monoclinic HfO2(010) film with Mo(110) top and bottom electrodes and 5.6 × 10¹⁴ cm⁻² of extra oxygen, O atom (bonded to 4 Hf at 2.12 to 2.24 Å; 4.3 Å into the monoclinic HfO2(010) from the electrode's outer plane) in a stack / LAK ΔSCF on r2SCAN geometries (remark: atoms' shifts narrowly missed their lab check; one small model of the interface; the oxide's binding energies are probably too high) / Fermi-level-referenced O 1s binding energy (calibrated with one measured line): 531.08 eV
the reaction CH2CH2OH* → CHCH2OH* + H* on Ir(111) / r2SCAN+rVV10//rev-vdW-DF2 (remark: not checked against measurements) / surface reaction energy ΔE, each adsorbate in its own cell: -0.18 eV
amorphous In-Ga-Zn oxide (In:Ga:Zn = 4:2:3), O atom (bonded to 2 In, 1 Ga and 1 Zn; 2.66 Å from the defect) at an O vacancy holding one H (charge -1; as H on metal; the missing O was bonded to 1 In, 1 Ga and 2 Zn; nearest metals In at 1.4 Å, In at 2.1 Å, In at 2.1 Å, Zn at 3.0 Å and Ga at 3.4 Å) / LAK on r2SCAN geometries (remark: such values missed their lab check; a learned potential made the glass; metals trap two of the electrons, and in HSE06 such forms are almost never as stable as charge +1) / ¹⁷O quadrupolar coupling constant C_Q: 1.99 MHz
4H-carborundum, Mo substitutional on C (Mo_C), 4H, 1×10²⁰ cm⁻³ of neutral Mo_C(h), relaxed off-center, Mo_i–V_C-like, RTA at 300 K / r2SCAN + T-matrix and Boltzmann transport (remark: this method missed its lab check) / upper cutoff frequency for 50% of the cumulative phonon thermal conductivity: 2.1 THz / phonon mean-free-path threshold below which 50% of heat conduction occurs: 2000 nm
Ir-Al compound IrAl [Pm-3m], freestanding (110) thin film (t = 0.42 nm), 2-monolayer film, J ∥ [001], 300 K / r2SCAN (remark: not checked against measurements) / conductance per unit width in the ballistic limit (Fermi energy shifted by -0.2 eV): 6.41 G₀/nm / conductance per unit width in the ballistic limit (Fermi energy shifted by -0.1 eV): 6.10 G₀/nm / conductance per unit width in the ballistic limit (Fermi energy shifted by +0.1 eV): 5.39 G₀/nm / conductance per unit width in the ballistic limit (Fermi energy shifted by +0.2 eV): 5.31 G₀/nm
a-InGaZnO (In:Ga:Zn = 5:1:3), In atom (neighbours O at 2.00, 2.15, 2.19, 2.20 and 2.26 Å; nearest metal Zn at 2.92 Å; 2.2 Å from the defect) at an O vacancy (charge +1; the missing O was bonded to 3 In and 1 Zn; nearest metals Zn at 1.8 Å, In at 2.2 Å, In at 2.3 Å, In at 2.5 Å and In at 3.6 Å) / HSE06 on r2SCAN geometries (remark: a learned potential made the glass; it may ionize in a larger cell; this form is never the stable one in HSE06) / s-projected atomic spin population (PAW sphere): 0.025 electrons / atomic p spin population (PAW sphere): 0.027 electrons / atomic d spin population ρd within the PAW radius: 0.012 electrons
ZnInGaO4 [R3m], B on Ga's site, ordered model, charge +2, B relaxed off the site, no free-carrier scattering, 1e20 defects/cm³ / PBEsol (partly with r2SCAN force constants) + T-matrix and Boltzmann transport (remark: the same calculation in r2SCAN missed its lab check on dopants that give free carriers; the real, disordered material conducts heat much less well) / mean phonon-defect scattering rate τ⁻¹ at 0.5 THz from the mass perturbation VM alone: 0.0043 ns⁻¹ / mean phonon-defect scattering rate τ⁻¹ at 1 THz from the mass perturbation VM alone: 0.064 ns⁻¹ / mean phonon-defect scattering rate τ⁻¹ at 1.5 THz from the mass perturbation VM alone: 0.32 ns⁻¹ / mean phonon-defect scattering rate τ⁻¹ at 2 THz from the mass perturbation VM alone: 0.85 ns⁻¹ / mean phonon-defect scattering rate τ⁻¹ at 3 THz from the mass perturbation VM alone: 1.8 ns⁻¹ / mean phonon-defect scattering rate τ⁻¹ at 4 THz from the mass perturbation VM alone: 5.7 ns⁻¹
Al-Lu compound Al2Lu [Fd-3m], Lu self-interstitial (Lu_i), forcing a single Al atom off its regular site / LAK + defect scattering theory (remark: not checked against measurements; less reliable, as a host atom has left its site) / residual resistivity increase per at.% of defects, dilute limit: 50.1 μΩ cm per at.%
isolated system of one neutral hafnium atom and one neutral bismuth atom, lowest electronic state found, relative to the separated-atom limit / scalar-relativistic PBE0 (remark: not checked against measurements; lacks spin-orbit coupling, which matters here) / interaction energy ΔE_int at 1.2 Å: 147.6 eV / interaction energy ΔE_int at 1.3 Å: 98.22 eV / interaction energy ΔE_int at 1.4 Å: 65.84 eV / interaction energy ΔE_int at 1.5 Å: 44.17 eV / interaction energy ΔE_int at 1.6 Å: 29.39 eV / interaction energy ΔE_int at 1.8 Å: 12.14 eV
wurtzite AlN with Y on 16.7% of the cation sites, (0001) film at +3% biaxial strain, one quasi-random Al40Y8N48 cell, single domain / r2SCAN (remark: not checked against measurements) / e33: 2.27 C/m2 / e31: -0.51 C/m2 / e15: -0.15 C/m2 / clamped-film piezoelectric coefficient e31,f: -1.52 C/m2
α-quartz SiO2 [P3221], Ge on Si's site next to interstitial H, charge +1, atom: Ge with 4 O at 1.70 to 1.89 Å, part of the defect / r2SCAN ΔSCF (remark: such values missed their lab check) / Ge 2p core-level shift with respect to Ge_Si in the 0 charge state: 1.67 eV / Ge 2p initial-state CLS vs. Ge_Si (q = 0): 1.71 eV / core-hole screening contribution to the Ge 2p binding-energy shift with respect to substitutional Ge_Si with charge 0: -0.04 eV
an isolated pair of neutral Ir and Au atoms, lowest electronic state found, head-on collision, by centre-of-mass energy / scalar-relativistic MP2 (remark: not checked against measurements; lacks spin-orbit coupling, which matters here; less sure, as one determinant describes the pair poorly) / minimum interatomic separation R_min in a collision at 1 eV: 1.974 Å / minimum interatomic separation R_min in a collision at 3 eV: 1.891 Å / minimum interatomic separation R_min in a collision at 10 eV: 1.725 Å / minimum interatomic separation R_min in a collision at 30 eV: 1.515 Å
La-Pt compound La3Pt4 [R-3], geometry optimized at the r²SCAN level / HSE06 + Boltzmann transport with a constant mean free path (remark: the same calculation in r2SCAN missed its lab check; the mean Hall coefficient's sign depends on the scattering that is assumed) / 295 K ordinary Hall coeff. (low field, B along a, − for electrons, + for holes): -4.04 ×10⁻¹⁰ m³/C / RH (ordinary, B → 0, B ∥ c, T = 295 K, negative if electron-like): 4.98 ×10⁻¹⁰ m³/C / directional mean of the ordinary Hall coefficient for ωcτ ≪ 1 at 295 K (RH < 0 for electrons): -1.03 ×10⁻¹⁰ m³/C
phosphosilicate glass with one P to eight Si (modelled as Si32P4O74), one NH3 molecule, at one cell's bottleneck, in a ring of 8 Si and 8 O atoms, centred 1.89 Å from the nearest atom of the undisturbed glass, closest contact H to O 1.95 Å, at the transition state / r2SCAN+rVV10 (remark: the glass is a bond-switching model; a lower path may be missing) / guest harm. vib. freq. (highest, glass fixed): 3570 cm-1 / ω_harm of the guest (2nd highest mode, fixed host): 3530 cm-1 / 3rd highest guest harmonic frequency in the frozen-host approximation: 3420 cm-1 / 4th highest harmonic normal-mode frequency of the gas species with the glass network fixed: 1670 cm-1 / 5th highest harmonic normal-mode frequency of the gas species with the glass network fixed: 1650 cm-1 / 6th highest harmonic normal-mode frequency of the gas species with the glass network fixed: 1210 cm-1
gas-phase reaction InCl2(NiPr2) → InHCl2 + iPrN=CMe2 / PBE0-D3(BJ) (remark: not checked against measurements) / one-step activation enthalpy at 298 K: 133.8 kJ/mol / single-step entropy of the transition state relative to the reactants at 298 K and 1 bar: -14 J/(mol K)
bare TiN(100), trimethylaluminium adsorbed, 1.16 nm² cell / RPBE//r2SCAN+rVV10 (remark: not checked against measurements) / adsorption energy for molecular (undissociated) adsorption, negative if favorable: -0.50 eV
monoclinic HfO2 [P21/c], Tc on Hf's site, net spin 1 μB at charge +2 and 2 μB at charge +1 / DD-r2SCAN (remark: the host also self-traps holes; such values missed their lab check) / photon energy of vertical emission on hole capture at charge +1, if radiative: 0.31 eV / vertical optical ionization energy, hole to the valence band, initial charge state +2: 2.29 eV
alpha-quartz GeO2 [P3121], W on Ge's site / DD-RSH-CAM / ZPL for capture of a valence-band hole (initial charge state +1): 4.68 eV / lattice relaxation energy for hole capture by the +1 charge state: 1.58 eV / mean energy of the phonons coupled to hole capture by a centre of charge +1: 86 meV / Huang–Rhys factor S (lower bound, hole capture, q = +1): 18.2 / classical hole capture barrier from the configuration coordinate diagram (initial charge +1): 1.52 eV / emission maximum assuming radiative hole capture by a center of charge +1: 3.10 eV
reaction CH3NCH2* + O* → CH3NCH* + OH* on the Mo(321) surface / harmonic transition-state theory on rev-vdW-DF2 (remark: this method missed its lab check on barriers) / 200 °C forward rate constant per site at unit coverages, log10(k/s⁻¹): -0.3 / 300 °C forward rate constant per site at unit coverages, log10(k/s⁻¹): 2.0 / 400 °C forward rate constant per site at unit coverages, log10(k/s⁻¹): 3.6 / log10 of the reverse rate coefficient in s⁻¹ per surface site at 300 °C, for unit coverages of the reacting species: 4.2
amorphous In-Ga-Zn oxide (In:Ga:Zn = 1:1:2), O atom (bonded to 2 In, 1 Ga and 1 Zn; 3.36 Å from the defect) at interstitial H (charge +1; as a hydroxyl; nearest metals Zn at 2.5 Å, Zn at 2.6 Å, In at 2.8 Å, Zn at 2.8 Å and Zn at 2.9 Å) / HSE06 on r2SCAN geometries (remark: such values missed their lab check; a learned potential made the glass) / ¹⁷O quadrupolar coupling constant C_Q: 3.30 MHz
reactant complex of the gas-phase oxidative addition RhCp + NH3 → RhH(NH2)Cp, triplet electronic state / PW6B95-D3(BJ)//ωB97X-D3(BJ) (remark: not checked against measurements) / enthalpy relative to the separated reactants at 298 K: -97.3 kJ/mol
the gas-phase dissociative electron attachment e⁻ + WHF5 → WHF4 + F⁻ / r2SCAN-D4//ωB97X-D3(BJ) (remark: not checked against measurements) / 0 K thermochemical threshold energy: 1.40 eV
Ru(0001) with a quarter monolayer of atomic oxygen adsorbed at hcp hollows in a (2×2) arrangement, C atom (bonded to O and 2 C) of intact adsorbed hexafluoroacetylacetone (enol), adsorbed at an areal density of 0.99/nm² / r2SCAN+rVV10 / C–O bond length: 1.32 Å / d_min(C–C): 1.36 Å / max. C-C bond distance: 1.52 Å / vertical distance above the highest heavy atom of the adsorbate-free surface: 2.1 Å
interstitially incorporated Rb in amorphous Al2O3, charge state +1, averaged over cells / r2SCAN (remark: a learned potential made the glass) / Bader charge of Rb in the initial-state minimum before the hop: 0.82 e / M_tot at the migration IS: 0 μ_B / shortest interatomic distance to Rb in the initial state of migration: 2.61 Å / initial-state strain energy of the glass matrix for migration: 0.72 eV